First-principles data

We ran vdW-DF2 on NH adsorbed on the Ir(111)(2×2)-O surface with O in fcc hollows at 1/4 ML (molecular adsorption, coverage 0.98 nm⁻²) (remark: not checked against measurements) and found that its adsorption energy, negative when adsorption is favourable is -3.55 eV.
When gaseous Zr(OMe)4 is calculated with PBE0-D3(BJ), the total dipole moment is 0.03 D, the HOMO level is -7.53 eV, the computed energy difference between the LUMO and the HOMO is 7.26 eV, the ZPE is 433.3 kJ mol⁻¹, the standard absolute molar entropy, 298 K is 524 J/(mol K) and the harmonic frequency of the mode with the highest IR intensity is 1214 cm^-1.
We ran r2SCAN on an O atom (bonded to 3 In and 1 Zn; 2.65 Å from the defect) at interstitial H (charge -1; as H on metal; nearest metals In at 2.0 Å, In at 2.0 Å, Zn at 2.4 Å, Zn at 2.9 Å and In at 3.1 Å) in low-density a-InGaZnO4 model with ρ = 5.53 g·cm⁻³ (remark: such values missed their lab check; a learned potential made the glass; usually not the lowest form at this charge) and found that its ¹⁷O quadrupolar coupling constant C_Q is 1.97 MHz and its η (EFG) is 0.88.
When an adlayer of atomic I on Ni(111) (0.85 nm² cell) is calculated with rev-vdW-DF2, the work function at an adsorbate density of 4.7 nm⁻² is 4.55 eV, the average net Bader charge on each adsorbate at 4.7 nm^-2 is -0.18 e, the work function at an adsorbate density of 5.9 nm⁻² is 4.63 eV, the average net Bader charge on each adsorbate at 5.9 nm^-2 is -0.18 e, the work function at an adsorbate density of 7.1 nm⁻² is 4.64 eV and the average net Bader charge on each adsorbate at 7.1 nm^-2 is -0.17 e.